{"compound": "ordered ScHf0.5Zr0.5Co2In", "space_group": "Amm2, #38", "method": "DFT (PBE)", "density of states within about 0.4 eV of the Fermi level [states/eV per atom]": 0.993}
{"compound": "TiMo7N8", "space_group": "P3m1", "system": "P substituting for N (site 2 of 4), 1 in 16", "method": "r2SCAN meta-GGA", "density of states within about 0.4 eV of the Fermi level [states/eV per atom]": 0.409}
{"compound": "CoNiAs2", "space_group": "Pnnm, #58", "system": "(001) surface, 5.4 Å thick film", "method": "DFT (PBE)", "density of states within about 0.4 eV of the Fermi level [states/eV per atom]": 0.825}
{"compound": "WMoCuAl5", "space_group": "P4/mmm, #123", "system": "Sn_Al (next to 8 Al and 4 W), 1-in-20 replacement", "method": "DFT (PBEsol)", "density of states within about 0.4 eV of the Fermi level [states/eV per atom]": 0.217}
{"compound": "Si4CGe3", "space_group": "Amm2, #38", "system": "neutral v_Ge (site 2 of 2), simulation box of 32 atoms", "method": "BLYP", "density of states within about 0.4 eV of the Fermi level [states/eV per atom]": 0.183}
{"compound": "RuNiSi4", "space_group": "P4/mmm", "system": "Ir substituting for Ru, 1 in 4", "method": "revPBE", "density of states within about 0.4 eV of the Fermi level [states/eV per atom]": 0.313}
{"compound": "NbTa3O8", "space_group": "P4/mmm", "system": "Sc substituting for Nb, 1 in 4", "method": "DFT (PBE)", "remark": "doubtful", "density of states within about 0.4 eV of the Fermi level [states/eV per atom]": 0.805}
{"compound": "Sr2TiTaO6", "space_group": "P4/mmm, #123", "system": "Hf_Ti, 1-in-4 replacement", "method": "SCAN", "density of states within about 0.4 eV of the Fermi level [states/eV per atom]": 0.204}
{"compound": "HfPt2Se6", "space_group": "P-3m1, #164", "system": "neutral O_i, simulation box of 36 atoms", "method": "PBE+D3(BJ)", "density of states within about 0.4 eV of the Fermi level [states/eV per atom]": 0.156}
{"compound": "AlAg", "space_group": "P4/mmm, #123", "method": "PBE+D3(BJ)+SOC", "density of states within about 0.4 eV of the Fermi level [states/eV per atom]": 0.362}
{"compound": "In", "space_group": "I4/mmm, #139", "system": "Ga_In, dopant: Ga, 12.5%", "method": "DFT-LDA", "remark": "doubtful: the k-mesh, or the interpolation on it, may be too coarse", "density of states within about 0.4 eV of the Fermi level [states/eV per atom]": 0.461}
{"compound": "CuAl2-type Zr2Fe", "method": "DFT-LDA", "density of states within about 0.4 eV of the Fermi level [states/eV per atom]": 1.100}